DFT results

According to HSE06, a (101)-oriented ZnBaSe2 surface (space group P42/m) (8.5 Å thick film) has a mean distance to the nearest neighbour of 2.605 Å, a distance between the film's outermost nuclei of 6.785 Å and a shortest distance between two atoms of 2.306 Å.
According to r2SCAN, a (110)-oriented Au2V3 surface (space group I4/mmm) (6.5 Å thick film) has a mean distance to the nearest neighbour of 2.532 Å, a distance between the film's outermost nuclei of 4.525 Å and a shortest distance between two atoms of 2.418 Å.
At the r2SCAN level, a (100)-oriented Rh2Mo surface (space group Pnma) (4.7 Å thick film) shows a mean distance to the nearest neighbour of 2.586 Å, a distance between the film's outermost nuclei of 3.034 Å and a shortest distance between two atoms of 2.550 Å.
According to r2SCAN, a (11-20)-oriented ZnHg2Se3 surface (space group P3m1) (10.5 Å thick film) has a mean distance to the nearest neighbour of 2.525 Å, a distance between the film's outermost nuclei of 9.167 Å and a shortest distance between two atoms of 2.393 Å.
At the PBEsol level, a (110) film of CuAu3Hf2 (about 7 Å thick, with palladium in place of the outermost gold) shows a mean distance to the nearest neighbour of 2.698 Å, a height between the outermost atoms of 4.860 Å and a distance from a replaced site to the nearest atom of the rest of the film of 2.618 Å.
At the PBEsol level, a (10-10) film of CuHf6Te2 (thickness ≈ 13 Å, indices referred to the ordered cell, Zr substituted for the outermost Hf) shows a mean distance to the nearest neighbour of 2.765 Å, a height between the outermost atoms of 11.23 Å and a distance from a replaced site to the nearest atom of the rest of the film of 2.860 Å.
According to HSE06, a (100)-oriented Ga5As2Sb3 surface (space group I-4m2) (4.2 Å thick film) has a mean distance to the nearest neighbour of 2.511 Å, a distance between the film's outermost nuclei of 3.514 Å and a shortest distance between two atoms of 2.394 Å.
At the HSE06 level, the (001) surface of BeAs2 (space group P21/c) (11.0 Å film) shows a mean distance to the nearest neighbour of 2.209 Å, a distance between the film's outermost nuclei of 10.52 Å and a shortest distance between two atoms of 2.145 Å.